formula	case	method	remark	result
elementary step AlH3(N(CH3)3)(ads) → AlH2(N(CH3)3)(ads) + H(ads) on Mo(110) bearing a F precoverage of 10.7 nm⁻²	surface cell area 1.12 nm²	optB88-vdW//rev-vdW-DF2	the same calculation in rev-vdW-DF2 missed its lab check on clean surfaces' barriers; the layer has a lower arrangement that the search missed; the layer rearranges into a higher form than its reference, and a lower one may exist	energy of the activated complex relative to the reactant in the gas phase -3.11 eV; ΔE_TS relative to the clean surface (gas-phase reference for both) 0.21 eV
elementary step HCOOH* ⟶ HCOO* + H* on an Ir(211) surface precovered with hexafluoroacetylacetonate at 1.6 nm⁻²	1.82 nm² cell, hfac: hexafluoroacetylacetonate	rev-vdW-DF2	this method missed its lab check on clean surfaces' barriers; any barrier to entering the layer is left out	energy of the activated complex relative to the reactant in the gas phase -1.06 eV
reaction Ru(CH2CHCHCH2)(PhEt)* → Ru(PhEt)* + CH2CHCHCH2* on Ru(0001) precovered with 7.5 NH per nm²	1.59 nm² cell, PhEt: ethylbenzene	rev-vdW-DF2	this method missed its lab check on clean surfaces' barriers; the layer has a lower arrangement that the search missed; the barrier may be far too high, as the path may not begin at the reactant's lowest pose; a lower path may have been missed; only an estimate, as no saddle converged	energy of the activated complex relative to the reactant in the gas phase 0.27 eV
the reaction HCOOH* → HCOO* + H* on Rh(211) precovered with 1.7 hfac per nm²	1.78 nm² cell, hfac: hexafluoroacetylacetonate	optB88-vdW//rev-vdW-DF2	the same calculation in rev-vdW-DF2 missed its lab check on clean surfaces' barriers; the layer has a lower arrangement that the search missed; the search may have missed a lower arrangement of the layer; any barrier to entering the layer is left out	energy of the activated complex relative to the reactant in the gas phase -0.62 eV